amorphous SiO2, one Kr atom | transition-state theory on r2SCAN on r2SCAN+rVV10 geometries (remark: not checked against measurements; a learned potential made the glass; may hold only below about 10^5 Pa; uncertain by an order of magnitude or more) | 5-cell median of log₁₀ permeability at 25 °C in the dilute limit, with permeability in mol·m/(m²·s·Pa) -46.8
monoclinic HfO2, point defect Ta_Hf, 1×10²⁰ cm⁻³ of defects in the +1 charge state, neglecting phonon-carrier scattering | PBEsol (partly with r2SCAN force constants) + T-matrix and Boltzmann transport (remark: the same calculation in r2SCAN missed its lab check on dopants that give free carriers; the change in the bonds probably reaches beyond the atoms calculated; the host's anharmonic force constants fit less well than usual) | avg. phonon-defect scattering rate (ΔM only, f = 1.5 THz) 0.00027 ns⁻¹ | avg. phonon-defect scattering rate (ΔM only, f = 2 THz) 0.0011 ns⁻¹ | avg. phonon-defect scattering rate (ΔM only, f = 3 THz) 0.0092 ns⁻¹ | avg. phonon-defect scattering rate (ΔM only, f = 4 THz) 0.027 ns⁻¹ | avg. phonon-defect scattering rate (ΔM only, f = 6 THz) 0.034 ns⁻¹ | avg. phonon-defect scattering rate (ΔM only, f = 8 THz) 0.0073 ns⁻¹
Ge(100)-(2×1), with one H on each dimer atom, etch step (*Ge)2GeF2 + HCl(g) → (*Ge)GeClF2 + *GeH (HCl breaking the Ge-Ge back bond; once the site has reacted with 1 HF), 1.28 nm² cell | transition-state theory on HSE06-D3(BJ)//r2SCAN+rVV10 (remark: r2SCAN+rVV10 missed its lab check on barriers) | log10 reaction rate (s⁻¹ per free site, from gas, 1 Torr, 25 °C) -23.8 | log10 reaction rate (s⁻¹ per free site, from gas, 1 Torr, 250 °C) -12.2 | log10 reaction rate (s⁻¹ per free site, from gas, 1 Torr, 600 °C) -5.9 | log10(k/s⁻¹) for barrier crossing from the adsorbed state at 25 °C -19.1 | log10(k/s⁻¹) for barrier crossing from the adsorbed state at 250 °C -5.6 | log10(k/s⁻¹) for barrier crossing from the adsorbed state at 600 °C 1.6
amorphous 1:3:2 indium-gallium-zinc oxide, O atom (bonded to 2 Ga and 2 Zn; 3.95 Å from the defect) at an O vacancy holding two H (charge 0; as two H on metals; the missing O was bonded to 1 In, 1 Ga and 2 Zn; nearest metals Zn at 1.7 Å, Ga at 1.9 Å, Zn at 2.3 Å, In at 2.4 Å and Zn at 3.5 Å) | r²SCAN (remark: such values missed their lab check; a learned potential made the glass) | NQCC C_Q for ¹⁷O 1.25 MHz | EFG asymmetry parameter η 0.85